Simulation summary

Crystal & System & Theory & Remark & Result \\
\hline
aqueous-phase reaction of OH⁻ with Ge(GeH$_{3}$)$_{3}$-GeH$_{3}$ (Ge cluster model) that breaks the Ge-Ge bond & 3 additional explicit water molecules, 1 M etchant, direct pathway without adduct formation & PBE0-D3(BJ)/SMD//B3LYP-D4 & this method missed its lab check; the change with temperature is unreliable; ωB97M-V's barriers for Ge and SiGe are far above those from measured etch rates & log10 of the Eyring rate per bond in s⁻¹ (80 °C, 1 mol/L of etchant) -6.2 \\
Ge–Si oxidation by H$_{2}$O$_{2}$(aq) in SiGe modeled as the Ge(SiH$_{3}$)$_{2}$(OH)-SiH$_{3}$ cluster & explicit solvation by 3 extra waters, 1 molar etchant, oxidation in more than one elementary step & PBE0-D3(BJ)/SMD//B3LYP-D4 & this method missed its lab check; the change with temperature is unreliable; ωB97M-V's barriers for Ge and SiGe are far above those from measured etch rates & log10 of the Eyring rate per bond in s⁻¹ (80 °C, 1 mol/L of etchant) -3.2 \\
aqueous cleavage of the Si-As bond of SiH2(OH)-AsH2 (a cluster model of arsenic-doped silicon) by water & direct mechanism in pure water, no adduct, 3 extra explicit H2O & PBE0-D3(BJ)/SMD//B3LYP-D4 & this method missed its lab check; the change with temperature is unreliable & log10 of the Eyring rate per bond in s⁻¹ (80 °C, in pure water) 0.4; log10 of the Eyring rate per bond in s⁻¹ (160 °C, in pure water) 1.4 \\
aqueous cleavage of the Si-As bond of Si(OH)3-AsH2 (a cluster model of arsenic-doped silicon) by OH⁻ & extra explicit waters: 3, etchant: 1 M, mechanism: associative & r²SCAN-D4/SMD//B3LYP-D4 & this method missed its lab check; the change with temperature is unreliable & log10 of the Eyring rate per bond in s⁻¹ (80 °C, 1 mol/L of etchant) 4.0 \\